First-principles data

When Sc4CoNi2 in I4/mmm is calculated with r²SCAN, the formation enthalpy is -0.35 eV/atom. When NaRh2Sn in P6_3/mmc (spin-unpolarized) is calculated with r²SCAN, the formation enthalpy is -0.10 eV/atom.